Simulation summary

monoclinic ordered Ga0.5Al0.5N (No. 8), (010) in-plane biaxial strain of +2%, no out-of-plane cell relaxation by HSE06@PBE → calculated lowest direct bandgap 3.693 eV
monoclinic AlGaIn2O6 (No. 8), (001) in-plane biaxial strain of +2% by r2SCAN meta-GGA → mean atomic volume 12 Å³/atom
BiSbSe2 (P3m1) by PBE+D3(BJ) → density ρ 7.254 g/cc, avg. NN distance r_NN 2.893 Å, a 4.155 Å, lattice parameter c 22.45 Å, mean first-shell distance at the Se site 3.027 Å
L21 AlMn2V by r2SCAN meta-GGA (remark: doubtful) → net spin moment 1.0 Bohr magnetons per atom [measured: saturation moment per atom = 0.455 μB (L2_1)]